According to LAK on r2SCAN geometries, an H atom (neighbours Ga at 1.60 Å (which has 3 O); nearest O at 2.62 and 2.77 Å) at an O vacancy holding one H (charge 0; as H on metal; the missing O was bonded to 1 In, 1 Ga and 1 Zn; nearest metals Ga at 1.8 Å, In at 2.0 Å, Zn at 2.5 Å, Zn at 2.8 Å and Ga at 3.6 Å) in amorphous InGaZnO4 (remark: a learned potential made the glass; it may ionize in a larger cell; this form is never the stable one in HSE06) has a s contribution to the local spin moment in the PAW sphere of 0.027 electrons.